First-principles data

compound  space group  system  experimental value  theory  remark  result
corundum-type diindium trioxide  R-3c  -  band gap = 3.0 eV (corundum type, approximate)  HLE17  -  calculated largest energy gap near the Fermi level 2.020 eV; calculated HOMO-LUMO energy gap ΔEHL 2.020 eV
Ga₂BAs₂Sb  Imm2  -  -  r²SCAN  -  calculated Eg 0.91 eV
Sr3Ru4Sn4  I-42m  neutral Sr interstitial, 33-atom cell  -  GAM  -  mean density of states in a window of roughly ±0.4 eV centred on EF 0.708 states/eV per atom
HfSn₂S₃Se₃  -  point defect Pb(Sn) (next to 4 S and 2 Se) in a sheet, dopant: Pb, 25%  -  HSE  -  calculated largest energy gap near the Fermi level 0.867 eV; calculated HOMO-LUMO energy gap ΔEHL 0.867 eV
La₃Te₄  I-43d  -  -  GGA-PBEsol  -  mean density of states in a window of roughly ±0.4 eV centred on EF 0.759 states/eV per atom
Mo₅Ag  P2/m  -  -  r2SCAN+SOC  -  mean density of states in a window of roughly ±0.2 eV centred on EF 0.573 states/eV per atom
SrSn₂Se₃  -  (010) slab, slab thickness of about 11 Å, surface indexed in the ordered cell  -  mTASK  -  conduction band minimum below the vacuum level 2.60 eV
Pd₂AgSn  Fm-3m  -  -  HSE12  -  mean density of states in a window of roughly ±0.2 eV centred on EF 0.290 states/eV per atom; mean Fermi speed 12.37 10⁵ m/s
W₄MoO₁₂  I4/mmm  vanadium at the W position, sublattice concentration 1/8  -  GGA-PBEsol  doubtful  net spin magnetization integrated over the cell 4.281 μ_B
MoVSe₂Te₂  P3m1  point defect Ta(V), sublattice concentration 1/4  -  HSE  -  mean density of states in a window of roughly ±0.4 eV centred on EF 0.071 states/eV per atom; degree of spin polarisation around EF 23.62 %; net spin magnetization integrated over the cell 4 μ_B; maximum site-projected spin moment 1.501 μ_B
YCuOSe(100) surface  P4/nmm  t_film = 9.6 Å  -  HISS  -  conduction band minimum below the vacuum level 2.44 eV
SrLa₂ZrO₆  R3  point defect N(O) (next to 1 Zr), dopant: N, 4.17%  -  HSE  -  lattice parameter a 6.017 Å; lattice parameter c 15.37 Å; mean shortest interatomic distance from the doping site 2.194 Å; volume change per atom 0.628 %
CaCu₂Al₂(100) surface  P4/nmm  t_film = 6.2 Å  -  r²SCAN  -  mean nearest-neighbour (NN) spacing 2.548 Å; geometric slab thickness excluding atomic radii 4.534 Å; minimum atomic pair distance r_min 2.336 Å
CsInVCl₆(11-20) surface  P312  t_film = 9.8 Å  -  PBEsol+SOC  not the ground state  largest absolute orbital contribution to an atom's magnetic moment 0.054 μ_B
TaSiC₂(010) surface  Cm  t_film = 4.9 Å  -  GGA-PBEsol  -  mean density of states in a window of roughly ±0.2 eV centred on EF 0.209 states/eV per atom
W₃Ge  Pm-3n  point defect Cᵢ[0], supercell size: 32 atoms  -  vdW-DF2  -  mean density of states in a window of roughly ±0.4 eV centred on EF 0.493 states/eV per atom